Computed values

According to RPBE-D3//r²SCAN+rVV10, acetic acid adsorbed on 4H-SiC(000-1), with one H on each top C atom (1.02 intact molecules per nm²) (remark: not checked against measurements) has an adsorption energy (negative if bound) of -0.30 eV. At the r²SCAN+rVV10//rev-vdW-DF2 level, CoCp(CO)2 adsorbed on Co/Si-terminated CoSi(100) precovered with 5.1 I per nm² (periodic surface cell of 1.56 square nanometres) (remark: the same calculation in rev-vdW-DF2 missed its lab check on clean surfaces; the slab's lower magnetic state isn't used) shows an adsorption energy (negative if bound) of -0.66 eV and a change in adsorption energy from the clean surface (positive if weaker) of 1.84 eV. At the optB88-vdW//rev-vdW-DF2 level, HCOOH adsorbed on Ir(211) already carrying 9.1 CO adsorbates per square nanometre (periodic surface cell of 1.09 square nanometres) (remark: the same calculation in rev-vdW-DF2 missed its lab check on clean surfaces) shows an adsorption energy (negative if bound) of -0.68 eV and a change in adsorption energy from the clean surface (positive if weaker) of 0.44 eV. According to rev-vdW-DF2, CH3C(CH2)CH3 on Al-terminated θ-CuAl2(001) with 8.2 preadsorbed N atoms per nm² (periodic surface cell of 1.46 square nanometres) (remark: this method missed its lab check on clean surfaces; the surface itself rearranges; the layer rearranges into a higher form than its reference, and a lower one may exist; the layer has a lower arrangement that the search missed; the search may have missed a lower arrangement of the layer; may include a further rebuilding of the surface) has an adsorption energy (negative if bound) of -1.38 eV and a change in adsorption energy from the clean surface (positive if weaker) of -0.41 eV. According to rev-vdW-DF2, SiH2Cl2 adsorbed on Si-terminated Mo3Si(110) precovered with 14.8 F per nm² (periodic surface cell of 1.35 square nanometres) (remark: this method missed its lab check on clean surfaces; the surface itself rearranges; the layer rearranges into a lower form than its reference; it may split as it lands; may include a further rebuilding of the surface) has an adsorption energy (negative if bound) of -0.32 eV. According to rev-vdW-DF2, MoOF4 adsorbed on Mo(110) precovered with 10.7 Si per nm² (1.12 nm² cell) (remark: this method missed its lab check on clean surfaces) has an adsorption energy (negative if bound) of -0.81 eV. According to RPBE//rev-vdW-DF2, Ni(PF3)4 adsorbed on Al/Ni-terminated NiAl(110) precovered with 11.0 H per nm² (1.64 nm² cell) (remark: the same calculation in rev-vdW-DF2 missed its lab check on clean surfaces) has an adsorption energy (negative if bound) of 0.25 eV and a change in adsorption energy from the clean surface (positive if weaker) of 0.07 eV. According to r²SCAN+rVV10//rev-vdW-DF2, SiH3N(CH3)2 adsorbed on Si-terminated CoSi2(111) precovered with 9.0 Cl per nm² (1.12 nm² cell) (remark: the same calculation in rev-vdW-DF2 missed its lab check on clean surfaces; the surface itself rearranges; may include a further rebuilding of the surface) has an adsorption energy (negative if bound) of -0.42 eV.